First-principles data

compound  space group  system  theory  remark  nearest-neighbour distance dNN of Fe (neighbour: O), charge +4 [Å]
YAG (Y3Al5O12)  Ia-3d  Fe at an interstitial site (Fe_i)  r2SCAN  this charge state isn't settled  1.75